According to transition-state theory on rev-vdW-DF2//r2SCAN+rVV10, the reaction [C4H10O3P]* + Mo(CO)6 → [C4H10O3P]Mo(CO)5* + CO at a full inhibitor layer of butylphosphonic acid (bound by BuPO3H2 → PC4H10O3* + ½ H2; 5.4 per nm²), less one molecule per cell, on clean tungsten (110) surface (lateral cell area 1.48 nm², under 10 Pa of gas) (remark: not checked against measurements; a higher saddle may lie on the way; from a constrained structure, not a true saddle; the reference layer relaxed to a lower form; with estimated vibrations) has an Arrhenius parameter E_a for the rate constant from the adsorbed state at 250 °C of 1.84 eV, a base-10 logarithm of the unimolecular rate constant from the adsorbed state in s⁻¹ at 250 °C of -7.7 and a log10 γ (γ = reaction probability per collision) at 250 °C of -22.5. At the transition-state theory on optB88-vdW//r2SCAN+rVV10 level, the reaction O-H* + Ru(PhEt)(Et-chd) → O-Ru(PhEt)(Et-chd·H)* (Ru(PhEt)(Et-chd) = (1-ethyl-1,4-cyclohexadiene)(ethylbenzene)ruthenium) on non-crystalline Al₂O₃ with 7.2 surface OH groups per square nanometer (lateral cell area 1.11 nm², under 10 Pa of gas) (remark: r2SCAN+rVV10 missed its lab check on sticking probabilities; a lower path may exist; crowded by its periodic images; one patch of a glass that a learned potential made; the slab has a lower form) shows an Arrhenius parameter E_a for the rate constant from the adsorbed state at 250 °C of 1.46 eV, a base-10 logarithm of the unimolecular rate constant from the adsorbed state in s⁻¹ at 250 °C of -1.8, a log10(k_−1/s⁻¹) for the reverse step at 250 °C of 8.3 and a log10 of the forward turnover frequency in s⁻¹ at 250 °C, neglecting the reverse reaction of -3.7. According to transition-state theory on HSE06-D3(BJ)//r2SCAN+rVV10, the reaction [C5H9O2]* + Ru(tmm)(CO)3 → [C5H9O2]Ru(tmm)(CO)2* + CO (Ru(tmm)(CO)3 = tricarbonyl(trimethylenemethane)ruthenium) at a full inhibitor layer of pivalic acid (bound by tBuCOOH + OH* → C5H9O2* + H2O; 2.8 per nm²), less one molecule per cell, on non-crystalline SiO₂ with 4.1 surface OH groups per square nanometer (lateral cell area 1.45 nm², under 10 Pa of gas) (remark: not checked against measurements; an unconfirmed saddle; one patch of a glass that a learned potential made; the slab has a lower form; with estimated vibrations) has an Arrhenius parameter E_a for the rate constant from the adsorbed state at 250 °C of 1.78 eV, a base-10 logarithm of the unimolecular rate constant from the adsorbed state in s⁻¹ at 250 °C of -4.3, a log10(k_−1/s⁻¹) for the reverse step at 250 °C of 10.8 and a log10 γ (γ = reaction probability per collision) at 250 °C of -15.7. According to transition-state theory on rev-vdW-DF2//r2SCAN+rVV10, the reaction O-H* + Ru(EtCp)2 → O-Ru(EtCp)* + EtCpH (Ru(EtCp)2 = bis(ethylcyclopentadienyl)ruthenium) at a full inhibitor layer of (dimethylamino)trimethylsilane (bound by SiMe3(NMe2) + H* → SiC3H9* + C2H7N; 2.0 per nm²), less one molecule per cell, on β-phase Si₃N₄(0001) covered by 6.0 OH and 6.0 NH per nm² (lateral cell area 1.50 nm², under 10 Pa of gas) (remark: not checked against measurements; from a constrained structure, not a true saddle; the slab has a lower form; with estimated vibrations) has an Arrhenius parameter E_a for the rate constant from the adsorbed state at 250 °C of 1.17 eV, a base-10 logarithm of the unimolecular rate constant from the adsorbed state in s⁻¹ at 250 °C of 1.9 and a log10 γ (γ = reaction probability per collision) at 250 °C of -15.2. According to transition-state theory on rev-vdW-DF2//r2SCAN+rVV10, the reaction Hf(MeCp)2Me(OMe) → C14H19HfO* + H* (by C-H scission; Hf(MeCp)2Me(OMe) = methoxo(methyl)bis(methylcyclopentadienyl)hafnium) at a full inhibitor layer of butanal (bound by butanal → C4H7O* + ½ H2; 3.8 per nm²) on clean ruthenium (0001) surface (lateral cell area 1.57 nm², under 10 Pa of gas) (remark: not checked against measurements; the inhibitors move aside, over an unknown barrier; with estimated vibrations) has an Arrhenius parameter E_a for the rate constant from the adsorbed state at 250 °C of 1.50 eV, a base-10 logarithm of the unimolecular rate constant from the adsorbed state in s⁻¹ at 250 °C of -3.9 and a log10 γ (γ = reaction probability per collision) at 250 °C of -17.0. At the transition-state theory on optB88-vdW//r2SCAN+rVV10 level, the reaction Hf(NEtMe)4 → HfC12H32N4(H)* (in which the surface's O-H bond parts, with what it took from the surface in brackets; Hf(NEtMe)4 = tetrakis(ethylmethylamido)hafnium) at a full inhibitor layer of (dimethylamino)trimethylsilane (bound by SiMe3(NMe2) + H* → SiC3H9* + C2H7N; 2.5 per nm²) on amorphous HfO2 with 6.7 OH per nm² (1.19 nm² cell, gas at 10 Pa) (remark: not checked against measurements; an unconfirmed saddle; one patch of a glass that a learned potential made; with estimated vibrations) shows an Arrhenius parameter E_a for the rate constant from the adsorbed state at 250 °C of 0.62 eV, a base-10 logarithm of the unimolecular rate constant from the adsorbed state in s⁻¹ at 250 °C of 6.5 and a log10 of the forward turnover frequency in s⁻¹ at 250 °C, neglecting the reverse reaction of 1.7.